DFT results

## In7IrTaO8 in F-43m
r2SCAN results
Ir-site V_zz: 0.00 ×10²¹ V/m²
Ta-site V_zz: 0.00 ×10²¹ V/m²

## monoclinic YBS3 in P21/c
r2SCAN results
energy offset between the first and second valence bands: 0.05 eV

## tetragonal yttrium thiophosphate (YPS4) in I41/acd
r2SCAN results
hole effective mass in the ab plane: 2.2 mₑ
effective mass of holes in the c direction: 1.1 mₑ

## cubic Cs2B6H6 in Fm-3m
HSE06 results
computed band gap: 5.20 eV

## tetragonal strontium nickel tungstate (Sr2NiWO6) in I4/m
r²SCAN+U results
n-type DOS effective mass: 4.7 mₑ
effective density of states in the conduction band at 300 K: 2.6e+20 per cm³
energy difference from the first conduction band to the next with the same spin: 0.08 eV
hole effective mass m_h*: 2.7 mₑ
hole DOS mass m_dh: 6.1 mₑ
300 K effective density of valence-band states N_V: 3.8e+20 per cm³

## Al2AmSe4 in Cccm
r²SCAN+rVV10 results
nearest-neighbour bond length d(Al–Se): 2.38 Å
nearest-neighbour bond length d(Am–Se): 3.18 Å

## trigonal V3PtBe8 in P3m1
r2SCAN results
total spin moment M_spin with spin–orbit coupling (SOC): 1.11 μB per formula unit

## tetragonal Ni4PdPt3 in P4mm
r2SCAN results
modulus of rigidity (G): 92.9 GPa
Young's modulus: 245 GPa
Poisson's ratio (μ): 0.32
ρ: 14.8 g/cc
bulk modulus (K): 224 GPa
universal anisotropy index A^U: 0.67